A surface Rh atom (bonded to 9 Rh, and to Cl of the adsorbate; level with the adsorbate-free surface's top heavy atom; one of 6 alike) beside the adsorbed product of the step TiCl3* → TiCl2* + Cl* (earlier: TiCl4 dissociates at its bond to Cl) on bare Rh(111) (coverage 1.01 per nm²) was studied in PBEsol ΔSCF on r²SCAN+rVV10 geometries (remark: its lab check passed, but had no case like this; the product may have lower forms), where its binding energy of the Rh 3d5/2 photoemission line (zero at the Fermi level, calibrated using one measured line) equals 306.90 eV and its Rh 3d5/2 relative binding energy (substrate line set to zero) equals -0.32 eV.